[transition-state theory on optB88-vdW//r²SCAN+rVV10 (no better than guessing on published processes)] clean copper (111) versus OH-terminated amorphous SiO₂ (4.1 OH/nm²), initial uptake of HfCl4 after the inhibitor CF3COOH (100 Pa; a full layer wherever it stays), under 10 Pa of precursor (remark: r2SCAN+rVV10 missed its lab check on sticking probabilities; first steps on ideal surfaces, not a film's selectivity; one patch of a glass that a learned potential made; the slab has a lower form; this approach missed its lab check on selectivity; uptake on Cu(111) is rough): log10 of the uptake selectivity for Cu(111) over SiO₂ (ratio of rates) at 150 °C = -20.0